Computed values

HSE06-D3(BJ)//r²SCAN+rVV10 gives the reaction SnH4(g) + H* → SnH3* + H2(g) (exchange with a surface group; the molecule's Sn atom gives one of its own H atoms to the leaving group, and takes the surface's) at a surface Si atom on H:Si(111) surface (1.15 nm² supercell) (remark: its k-points omit Γ, so the gap may be too wide) a theoretical electronic gap of the thin slab model with its surface states prior to the reaction step of 1.68 eV, an E_HOMO (slab, vs. vacuum, before reaction) of -5.24 eV, a vacuum-aligned lowest empty level of the slab before the surface reaction of -3.56 eV, a theoretical gap between the highest occupied and lowest unoccupied levels of the reacted thin slab (surface states included, any gaseous product removed) of 1.68 eV, an energy of the slab's highest occupied state with respect to vacuum after reaction and desorption of any gaseous byproduct of -5.28 eV and an E_LUMO − E_vac of the slab after reaction, with any gaseous byproduct removed of -3.60 eV. HSE06-D3(BJ)//r²SCAN+rVV10 predicts that the etch step (*CH2)2(*O)SiF + HF(g) + H2O(g) → (*CH2)2SiF2 + *OH + H2O(g) (HF breaking the Si-O back bond, with H2O as the proton's relay; CH2 in place of two of the site's O neighbours) on hydroxylated α-cristobalite SiO2(101) (4.9 OH/nm², single silanols) (1.63 nm² surface cell) (remark: the saddle covers only a later part of the step) has a theoretical electronic band gap of the thin slab in the transition structure, with surface states included of 6.13 eV.